Calculated properties

- CoSe2, (001) film, about 10 Å thick: DFT-LDA workfunction 5.3 eV
- CaNiGa$_{2}$ [Cmcm], (110) surface, d$_{slab}$ = 7.4 Å: SG4 workfunction 3.9 eV
- TiIrZn$_{2}$ [F$\bar{4}$3m], (110) surface, d$_{slab}$ = 12.9 Å: HISS+SOC (remark: doubtful: the cells may differ in a second way, such as a distortion that only some of them made, so their differences needn't come from the stated change) workfunction 4.5 eV
- HfPd6Zn5 [Cmmm], (010) surface, 18.1 Å film: HSE06 hybrid DFT workfunction 4.2 eV
- TiIrAu, film, in (100) orientation,, slab thickness of about 13 Å, surface indexed in the ordered cell: r2SCAN meta-GGA workfunction 4.7 eV
- Mg4HfAg5 [P4/mmm], (101) surface, 6.3 Å film: DFT (PBEsol) workfunction 3.9 eV
- GaSnTe [R$\bar{3}$m], two-dimensional (2D) nanosheet, 2L: vdW-DF3-opt1 (remark: doubtful) workfunction 4.5 eV
- LaZn$_{4}$ [Cmcm], (100) surface, d$_{slab}$ = 6.2 Å: r2SCAN meta-GGA workfunction 3.8 eV